{"compound": "w-aluminum nitride", "system": "defect pair of a substitutional Sc impurity at the Al site and a substitutional O impurity at the N site, charge 0, spin 1/2, about C1 symmetry, nucleus: N with 4 Al at 1.87 to 1.90 Å, 3.6 Å from the atom with the most spin", "method": "PBEsol on HSE06 geometries", "isotropic hyperfine parameter A_iso of ¹⁴N [MHz]": 30.1, "nitrogen-14 anisotropic hyperfine parameter (A∥ − a)/2 [MHz]": 1.42, "CQ(¹⁴N) [MHz]": -0.24, "site spin magnetisation (Voronoi-cell integration) [electrons]": 0.049}